First-principles data

We ran r2SCAN on Ca2AlSi [Amm2] and found that its room-temperature resistivity is 34.9 μΩ-cm.

We ran PBEsol on V2MoN3 [R32] and found that its N(E) within ~0.2 eV of EF is 0.403 states/eV per atom, its Voigt–Reuss–Hill shear modulus is 262.4 GPa, its Hill-averaged Young's modulus is 636.5 GPa, its second-order elastic constant C11 is 690.8 GPa, its second-order elastic constant C12 is 181.6 GPa and its second-order elastic constant C13 is 175.1 GPa.

When MgCd4Hg3Se8 [P3m1] is calculated with r2SCAN, the volume per atom is 28.8 Å³/atom.

We ran PBEsol0 on RbBe2F5 [C2] (+1.5% shear strain between [010] and [100]) and found that its computed minimum direct band gap is 10.30 eV.

We ran PET-OMAD-S (machine-learned potential) on In2Al3GaP6 [P1] and found that its enthalpy of formation is -0.41 eV atom⁻¹.

When AuS [C2/m] ((100) plane strained biaxially by -2.25%, remaining dimensions unchanged) is calculated with HSE06+D3, the computed E_gap is 1.34 eV.

When CaLi2SiSTe3 [Cm] is calculated with r2SCAN, the enthalpy of formation is -1.07 eV atom⁻¹.

We ran PBEsol on TiCuAl2 [P4/mmm] and found that its Debye temperature from elastic constants is 558.6 K.